First-principles data

DFT (r2SCAN) run on V_O in a-In-Zn-O (In:Zn = 2:1), realization no. 2 of the 168-atom cell, electron chemical potential at the CBM, atomic reference ½O₂ (remark: a learned potential made the glass; not checked against measurements; the highest saddle's energy is only estimated) finished: ΔEf(min) + ΔEm(long-range) for charge state +2 = 2.14 eV
PBE0-D3(BJ)/SMD//B3LYP-D4 run on the aqueous reaction NH3 + Ge(OH)3(OSiH3) → SiH3(OH) + Ge(OH)3(NH2), undissociated molecules at 1 mol/L in pure water, no explicit solvent (remark: checked against only a few measurements) finished: reaction Gibbs energy ΔrG at 25 °C = 21.3 kJ mol⁻¹